With r2SCAN meta-GGA, we obtain for rubidium hexaboride (space group Pm3̄m) a computed electronic band gap of 0.00 eV. Calculations on the (100) surface of CaSeO3 (space group P21/c) with band alignment in G0W0 (on r2SCAN's bands) yield an IP (G0W0, most stable surface) of 7.75 eV and a depth of the G0W0 conduction band minimum below the vacuum level at the most stable surface of 0.72 eV. With r2SCAN meta-GGA, we obtain for TlDy6S4 (space group C2/m) a ΔHf of -1.71 eV atom⁻¹. With r2SCAN+rVV10, we obtain for Y₂Rh₂Zn (space group Immm) a bulk modulus of 116 GPa.